Calculated properties

[PET-MAD-S 1.6 (machine-learned potential)] MgNbRuAl (space group F-43m): E_f = -0.30 eV per atom
[DFT (r2SCAN)] TiVCoAl (space group F-43m): calculated band gap E_g = 0.73 eV
[DFT (r2SCAN)] Sr₂Pd₄InAs₃ (space group C222), La_Sr defect, 1 out of 6: near-Fermi-level density of states (DOS, window half-width ≈ 0.4 eV) = 0.511 states/eV per atom
[MACE-MPA-0 (machine-learned potential)] YWN₂(001) surface (space group Pnma), thickness t = 10.4 Å: E_surf = 1.83 J/m²
[DFT-PBEsol] Ni₃InAl₂, (110) thin film, about 8 Å thick, orientation given in the ordered crystal's axes, with magnesium in place of the outermost aluminum: average distance from each atom to its closest neighbor = 2.453 Å, out-of-plane distance between the outermost atoms = 6.884 Å, d_NN between a substituted site and the rest of the film = 2.568 Å
[SevenNet-l3i5 (machine-learned potential)] VCr3Ru4 (space group Im-3m): isotropic shear modulus μ (Hill approximation) = 47.78 GPa, Young's modulus E in the Hill approximation = 134.0 GPa, frequency of the highest optical mode at Γ in the computed cell = 231.9 1/cm, Poisson's ratio from the Hill-averaged bulk and shear moduli = 0.403, longitudinal sound velocity v_l (polycrystalline) = 5.558 km/s, shear sound speed (polycrystalline) = 2.244 km/s
[HSEsol] RbNa₂AcI₆ (space group R3), Ti_Ac defect, 1 out of 4 (remark: doubtful): calculated largest E_g near the Fermi energy = 2.468 eV
[DFT (r2SCAN)] UMnO₄ (space group Imma), neutral V_Mn defect, 24-site supercell: reflectance at 589 nm = 22.59 %, n at 589 nm = 2.708, imaginary refractive index (589 nm) = 0.493, n at 193 nm = 1.783, imaginary refractive index (193 nm) = 1.169
[HSEsol+SOC] orthorhombic TlO4Cl (space group Pnma), (001) surface, 3.7 Å film: calculated band gap E_g = 5.54 eV
[hybrid DFT (HSE06)] Lu₂Zr₂O₇(110) surface (space group C2/m), thickness t = 10.9 Å: E_vac − E_CBM = 2.53 eV
[HSEsol] Hf₂CuGe(100) surface (space group P2₁/m), thickness t = 9.9 Å (remark: doubtful: it includes the strain energy of another functional's geometry): E_surf = 1.86 J/m²
[DFT (r2SCAN)] Ti3AuC (space group Cmcm), neutral Ti-on-Au antisite, 30-atom cell, from the pure elements: formation energy = 1.84 eV
[optPBE-vdW] Ta₅Nb₄Pd (space group P4/mmm): calculated band gap E_g = 0.00 eV
[r²SCAN+rVV10] CrPdAs(010) surface (space group Pnma), thickness t = 3.8 Å: near-Fermi-level density of states (DOS, window half-width ≈ 0.2 eV) = 0.540 states/eV per atom, spin polarization near E_F = 21.85 %, largest local spin magnetic moment μ_spin = 3.666 Bohr magnetons
[hybrid DFT (HSE06)] Ti₄InGeN₂ (space group P-6m2), C_N defect, 1 out of 8: near-Fermi-level density of states (DOS, window half-width ≈ 0.4 eV) = 0.400 states/eV per atom
[hybrid DFT (HSE06)] Y₄BiAs₂Se (space group P2/m), neutral V_As defect (site 1 of 2), 32-site supercell: near-Fermi-level density of states (DOS, window half-width ≈ 0.4 eV) = 0.271 states/eV per atom